DFT results

| crystal | symmetry | case | theory | remark | phonon frequency (below which 50% of the heat is carried) [THz] | phonon mean free path (below which 50% of the heat is carried) [nm] |
|---|---|---|---|---|---|---|
| AsIn | - | lanthanum-on-indium substitution, neutral defects, 1 × 10²⁰ cm⁻³, 300 K, RTA | r2SCAN + T-matrix and Boltzmann transport | this method missed its lab check; the host's gap nearly or wholly closes in this functional | 1.3 | 110 |
| MgO | - | copper in an interstitial position, q = +2, 1 unpaired spin, defect density 1e20 cm⁻³, RTA at 300 K without phonon-carrier scattering | HSE06 (partly with r2SCAN force constants) + T-matrix and Boltzmann transport | the same calculation in r2SCAN missed its lab check on dopants that give free carriers; the defect's scattering is probably a little low; leaves out scattering by the defect's spin or reorientation; may not be converged in the phonon mesh; rough, as an atom is too loosely held to be harmonic | 6.8 | 16 |
| GaN | - | phosphorus in an interstitial position, charge state q = 0, spin S = 1/2, defect density 1×10²⁰ cm⁻³, relaxation time approximation at 300 K | PBEsol (partly with r2SCAN force constants) + T-matrix and Boltzmann transport | the same calculation in r2SCAN missed its lab check; leaves out scattering by the defect's spin or reorientation; from a small supercell, whose images affect the defect strongly | 1.9 | 760 |
| BN | F-43m | carbon in an interstitial position, q = -1, 1 unpaired spin, defect density 1e20 cm⁻³, RTA at 300 K without phonon-carrier scattering | r2SCAN + T-matrix and Boltzmann transport | this method missed its lab check on dopants that give free carriers; the defect's scattering is probably a little low; leaves out scattering by the defect's spin or reorientation | 6.3 | 410 |
| α-Ga2O3 | R-3c | copper-on-gallium substitution, RTA at 300 K, 1×10^20 uncharged defects per cm³, each with 2 unpaired electrons | r2SCAN + T-matrix and Boltzmann transport | this method missed its lab check; leaves out scattering by the defect's spin or reorientation | 2.6 | 70 |
| TeZn | - | arsenic-on-tellurium substitution, -1 charge state, 1 × 10²⁰ defects per cm³, at 300 K within the relaxation time approximation, excluding scattering by free carriers | PBEsol (partly with r2SCAN force constants) + T-matrix and Boltzmann transport | the same calculation in r2SCAN missed its lab check on dopants that give free carriers; the defect's scattering is probably a little low | 0.90 | 560 |
| sapphire (Al2O3) | - | scandium-on-aluminum substitution, q = -1, 1 unpaired spin, defect density 1e20 cm⁻³, RTA at 300 K without phonon-carrier scattering | HSE06 (partly with r2SCAN force constants) + T-matrix and Boltzmann transport | the same calculation in r2SCAN missed its lab check on dopants that give free carriers; the defect's scattering is probably a little low; leaves out scattering by the defect's spin or reorientation | 4.1 | 49 |